Calculated properties

In experiments on PbS2Sn (Pnma), the optical gap is 1.05 eV. With GGA-PBE, we obtain for PbS2Sn (space group P4/mmm) a computed band gap Eg of 0.00 eV.
Calculations on ordered Mg0.2Cd0.4Zn0.4Te (11-20) (space group R3m) (6.7 Å film) with HSE yield a computed band gap Eg of 2.51 eV.
Calculations on vacancy-ordered double perovskite cesium hexabromostannate (111) (18.7 Å film) with GGA-PBE yield a computed band gap Eg of 1.58 eV.
In the lab, Mg3Bi2 (amorphous) shows an optical gap of 0.42 eV (film, annealed at 200 K, 40.4 at.% Bi, optical absorption). Calculations on the (11-20) surface of α-Mg3Bi2 (space group P-3m1) (7.1 Å film) with SCAN yield a computed band gap Eg of 0.00 eV.
With DFT-LDA, we obtain for C2SiW (space group P6_3mc) a computed band gap Eg of 0.00 eV.
With PBE0@PBE, we obtain for Li4PCl (space group R-3m) a computed band gap Eg of 2.15 eV.
With GGA-PBEsol, we obtain for B2 AuMg (110) (space group Pm-3m) (9.3 Å film) a computed band gap Eg of 0.00 eV.
Experimentally, GaSe (hexagonal) has a band gap of 2.03 eV (298 K). Calculations on gallium selenide (space group C2/m) with r2SCAN+D3(BJ) yield a computed band gap Eg of 1.06 eV.
Calculations on the (11-20) surface of CaGaGeH (space group P3m1) (4.2 Å film) with optB86b-vdW yield a computed band gap Eg of 0.56 eV.
Calculations on ordered Cd0.5Zn0.5O (11-20) (space group P3m1) (6.7 Å film) with r²SCAN yield a computed band gap Eg of 1.21 eV.
Calculations on ordered Ba0.5Sr0.5Hf0.5Zr0.5O3 (space group P2/m) with HSE06@PBE yield a computed band gap Eg of 5.15 eV.
With r²SCAN, we obtain for S2SeTi3 (010) (space group Cm) (9.8 Å film) a computed band gap Eg of 0.00 eV.